* a-HfO2 functionalized with OH at 6.7 groups/nm², Ga atom (bonded to 3 C, and to O of the surface) of intact adsorbed GaMe3, adsorbate coverage of 0.84 per nm²: r2SCAN+rVV10 (remark: one small patch, and a learned potential made the glass) smallest bond length d(Ga–C) 1.98 Å, longest Ga–C bond 2.01 Å, adsorbate–substrate bond distance d(Ga–O) 2.05 Å, z coordinate relative to the highest non-hydrogen atom of the slab without adsorbate 0.5 Å
* Mo(110), with half a layer of O in threefold hollows (2×1), Ga atom (bonded to 3 C, and to O of the surface) of intact adsorbed GaMe3, coverage 0.89 per nm²: r2SCAN+rVV10 (remark: at best metastable, as a reacted form is lower) smallest bond length d(Ga–C) 1.95 Å, longest Ga–C bond 2.14 Å, adsorbate–substrate bond distance d(Ga–O) 2.04 Å, z coordinate relative to the highest non-hydrogen atom of the slab without adsorbate 1.8 Å
* clean (0001)-oriented α-Al2O3 surface, Ga atom (bonded to 3 C, and to O of the surface) of intact adsorbed GaMe3, adsorbate coverage of 0.73 per nm²: r2SCAN+rVV10 (remark: at best metastable, as a reacted form is lower) smallest bond length d(Ga–C) 1.98 Å, longest Ga–C bond 2.20 Å, adsorbate–substrate bond distance d(Ga–O) 2.00 Å, z coordinate relative to the highest non-hydrogen atom of the slab without adsorbate 1.8 Å
* bare NiAl(110) surface, Ga atom (bonded to 3 C, and to Ni and 2 Al of the surface) of intact adsorbed GaEt3, adsorbate coverage of 1.08 per nm²: r2SCAN+rVV10 (remark: at best metastable, as a reacted form is lower) smallest bond length d(Ga–C) 1.99 Å, longest Ga–C bond 2.12 Å, adsorbate–substrate bond distance d(Ga–Ni) 2.49 Å, minimum Ga–Al bond distance to the substrate 2.71 Å, longest Ga–Al bond length to the surface 2.72 Å, z coordinate relative to the highest non-hydrogen atom of the slab without adsorbate 2.1 Å